According to LAK, BaY2O2 in I4/mmm has an electronic density of states near the Fermi level (within about 0.2 eV) of 0.446 states/eV per atom. At the r2SCAN level, Y2HfN in Immm shows an electronic density of states near the Fermi level (within about 0.2 eV) of 0.667 states/eV per atom and a mean carrier speed at the Fermi energy of 2.986 10⁵ m/s.